DFT results

According to HSE06-D3(BJ)//r²SCAN+rVV10, the etch step (*Si)SiH2(OH) + HCl(g) → *SiH + SiH2Cl(OH)(g) (HCl breaking the last Si-Si back bond) on H-terminated Si(111) (one H per surface Si atom) (in-plane cell area of 1.15 nm²) (remark: its k-points omit Γ, so the gap may be too wide) has a calculated energy gap E$_{g}$ of the thin slab with its surface states prior to the reaction of 1.85 eV, an E$_{HOMO}$ − E$_{vac}$ of the slab before reaction of -5.49 eV, an E$_{LUMO}$ − E$_{vac}$ of the slab before reaction of -3.64 eV, a calculated electronic band gap of the thin slab in the transition structure, with surface states included of 1.86 eV, a calculated band gap E$_{g}$ of the thin slab after reaction (surface states included, any gas-phase product removed) of 1.85 eV and a highest occupied eigenvalue of the reacted slab, referenced to the vacuum level, with no gas-phase products present of -5.30 eV.